Computed values

Within strained cells' stresses (r²SCAN+rVV10), orthorhombic Ta2Pd3Se8 (space group Pbam, No. 55) is found to have a longitudinal elastic stiffness given to AMSET of 62 GPa.

rhombohedral Al6MoO12 (space group R-3, No. 148) was studied in r²SCAN, where its aa component of the lattice thermal conductivity tensor at room temperature (BTE with r2SCAN force constants) equals 6.14 W/(m K), its lattice thermal conductivity along the b axis at room temperature (BTE, r2SCAN) equals 6.14 W/(m K), its r2SCAN BTE lattice thermal conductivity along c at room temperature equals 6.84 W/(m K), its mean free path above which phonons carry half of the heat at room temperature (Boltzmann transport, r²SCAN) equals 22.0 nm, its r2SCAN-BTE orientationally averaged lattice thermal conductivity at room temperature in the isotopically pure limit equals 6.40 W/(m K) and its 4ph scattering rate Γ_4ph normalised by the total rate for heat-carrying modes at room temperature (BTE with r2SCAN force constants) equals 3.8 %.

Within PBEsol, orthorhombic ZrTi2Sb (space group Cmcm, No. 63) is found to have a magnetic moment per atom of 0.00 μB/atom.

CaAg2Al (space group Pnma) was studied in r²SCAN, where its average volume per atom equals 21.1 Å3/atom.

tetragonal Cu2InGaS4 (space group I-4, No. 82) was studied in r²SCANh, where its calculated band-gap energy equals 1.55 eV.

LiNiSn2 (space group Fm-3m) was studied in r²SCAN, where its average volume per atom equals 17.4 Å3/atom.

The (10-11) surface of hexagonal ScAl2B6 (space group P6/mmm, No. 191) was studied in r²SCAN, where its surface energy equals 1.80 J/m^2.

The (1 1 2) surface of orthorhombic NbCoAs (space group Pnma, No. 62) was studied in r²SCAN, where its surface energy equals 1.61 J/m^2.

cubic FeZn7 (space group Fm-3m, No. 225) was studied in r²SCAN, where its largest atomic magnetic moment equals 2.73 μB, its μ_0M equals 0.27 T, its absolute spin polarisation at the Fermi level equals 1 % and its magnetic energy difference ΔE = E_other − E_FM (lowest-energy other order) equals 13 meV per magnetic atom.

chalcopyrite CuBSe2 was studied in HSE06, where its largest principal value of the lattice thermal conductivity tensor at room temperature (HSE06, phonon BTE) equals 7.06 W/(m K).

tetragonal Ca3CuON2 (space group P4/mmm, No. 123) was studied in vdW-DF-cx, where its magnetic moment per atom equals 0.00 μB/atom.

Within r²SCAN+rVV10, monoclinic La2O2(SO4) (lanthanum oxysulphate) (space group C2/c, No. 15) is found to have a modulus of elasticity in shear of 44 GPa and a Young's modulus of 117 GPa.

Within r²SCAN, monoclinic Pd6Ag3Sn (space group P2/m, No. 10) (temperature: 300) is found to have a 4ph scattering rate Γ_4ph normalised by the total rate for heat-carrying modes at room temperature (BTE with r2SCAN force constants) of 10.7 % and a mean free path above which phonons carry half of the heat at room temperature (Boltzmann transport, r²SCAN) of 5.2 nm.

Co2CrAl (space group Fm-3m) (u: 0.1, j: 0.0, double counting: fixed, kelvin: 600, wavelength: 365) was studied in r²SCAN+DMFT at 600 K with U = 0.1 eV, J = 0 eV and a fixed double counting, paramagnetic, from the conductivity under 0.5 eV, where its plasma energy from the DMFT conductivity integrated up to 0.5 eV equals 4.81 eV.

Ga2GeO5 (space group I41/amd) was studied in HSE06, where its calculated smallest valence-to-conduction band separation at the same k-point equals 4.32 eV.

Within HSE06, on the structure from r²SCAN+U, of the electrons alone, at long wavelengths, triclinic Gd3CuO6 (space group P-1, No. 2) is found to have a birefringence δ of 0.381 and a refraction index of 2.177.

orthorhombic NdNiGa2 (space group Cmmm, No. 65) was studied in r²SCAN+rVV10 (remark: 4f moments left out), where its magnetic moment per atom equals 0.00 μB/atom.

monoclinic Ag2NiGeO4 (space group P2/m, No. 10) was studied in r²SCAN+U, where its formation energy equals -1.17 eV per atom.

Within r²SCAN, the (001) surface of Ti3BiTe (space group P21/m) is found to have a surface energy of 0.41 J/m^2.

orthorhombic Sr2PbO4 (strontium orthoplumbate) (space group Pbam, No. 55) was studied in AMSET (on r²SCAN's bands), where its μ_n (photodiode) equals 63.4 cm² V⁻¹ s⁻¹ and its photodiode hole mobility μ_h equals 2.6 cm² V⁻¹ s⁻¹.

Within r²SCAN, the (10-17) surface of rhombohedral Ti3Ru4Si (space group R-3m, No. 166) is found to have a surface energy of 3.02 J/m^2.

Within r²SCAN, orthorhombic Nb3Rh7 (space group Cmmm, No. 65) (spin-orbit: if heavy) is found to have an e-ph-limited resistivity at room temperature, minimised over current direction of 13.27 uOhm cm, a resistivity anisotropy ρ_max/ρ_min of 3.09, a phonon-limited resistivity at 77 K from the Ziman formula (r2SCAN, including any spin-orbit correction) of 2.64 uOhm cm, a phonon-limited TCR at room temperature (r2SCAN, including any SOC correction) of 0.368 % per K, a τ_Drude (300 K, r2SCAN, SOC-corrected where applicable) of 14.7 fs and a Drude plasma frequency from r2SCAN, SOC-corrected where applicable of 4.15 eV.

Within r²SCAN+rVV10, the (001) surface of SrAg2GeSe4 (space group I222) is found to have a surface energy of 0.48 J/m^2.

Within r²SCAN+rVV10, tetragonal MgPd2Pt5 (space group I4/mmm, No. 139) is found to have a formation energy of -0.34 eV per atom.

BaSr2O3 (space group P-3m1) was studied in r²SCAN0, where its formation energy equals -2.87 eV per atom.

Within r²SCAN, the (10-11) surface of hexagonal CaAu2Zn3 (space group P6/mmm, No. 191) is found to have a surface energy of 1.10 J/m^2.

Within the Bethe-Salpeter equation (on r²SCAN's bands), tetragonal Hf3SiO8 (space group I-42m, No. 121) (gap: G0W0) is found to have an E_b^BSE (lowest singlet exciton) of 0.961 eV, a first bright exciton energy above S_1 of 413 meV, a splitting between the lowest singlet and the first non-dark singlet of 305 meV and an energy of the lowest singlet exciton relative to the lowest triplet of 41.0 meV.

Within HSEsol, Ag2S3 (space group Fdd2) is found to have an average volume per atom of 23.1 Å3/atom.

Within phonons at Γ and the response to a field (r²SCAN), tetragonal MgCdGe2As4 (space group I-4, No. 82) (temperature: 900, bands: hse06, carriers: electrons, doping: 19) is found to have an ε_s (AMSET input) of 14.0 and an effective polar optical phonon energy ħω_po of 30 meV.

orthorhombic ScMg2Zn (space group Pmma, No. 51) (spin-orbit: if heavy) was studied in r²SCAN, where its e-ph-limited resistivity at room temperature, minimised over current direction equals 27.07 uOhm cm, its resistivity anisotropy ρ_max/ρ_min equals 1.12, its phonon-limited resistivity at 77 K from the Ziman formula (r2SCAN, including any spin-orbit correction) equals 4.79 uOhm cm, its phonon-limited TCR at room temperature (r2SCAN, including any SOC correction) equals 0.359 % per K, its τ_Drude (300 K, r2SCAN, SOC-corrected where applicable) equals 10.3 fs and its Drude plasma frequency from r2SCAN, SOC-corrected where applicable equals 4.10 eV.

orthorhombic Mo3B4 (space group Immm, No. 71) was studied in r²SCAN, where its modulus of elasticity in shear equals 192 GPa and its Young's modulus equals 480 GPa.

triclinic Fe2Al13 (space group P-1, No. 2) was studied in r²SCAN, where its formation energy equals -0.05 eV per atom.